DFT results

r2SCAN meta-GGA predicts that grain boundary diffusion of Ga along the Σ5 (310)[001] symmetric tilt grain boundary in fcc Rh (remark: this method missed its lab check) has an E_segr vs the solute in its ground-state site in bulk Rh (<0 = bound) of -0.30 eV.
HSE06 ΔSCF on r2SCAN geometries predicts that germanium-site nickel in rutile GeO2 [P42/mnm, tetragonal] (charge 0, atom: Ge with 6 O at 1.87 to 1.91 Å, 2.9 Å from the defect) (remark: such values missed their lab check) has a Ge 2p BE shift vs. pristine crystal of -0.13 eV.